A Cl atom (bonded to Hf; one of 4 alike) of intact adsorbed HfCl4 on (101)-oriented α-cristobalite SiO2 with 4.9 × 10¹⁴ surface F atoms/cm² (coverage 0.61 per nm²) was studied in r2SCAN+rVV10, where its bond length Cl-Hf equals 2.29 Å and its height above the adsorbate-free surface's top heavy atom equals 4.2 Å.
A Cl atom (bonded to Hf; one of 3 alike) of intact adsorbed HfCl4 on fluorinated (-111) facet of m-HfO2 (θ_F = 18.3 nm⁻²) (coverage 0.76 per nm²) was studied in r2SCAN+rVV10 (remark: the surface is metastable, as it has a lower form; partly dissociated, with a bond stretched by over 18%; a bond of the surface opens), where its bond length Cl-Hf equals 2.31 Å and its height above the adsorbate-free surface's top heavy atom equals 1.8 Å.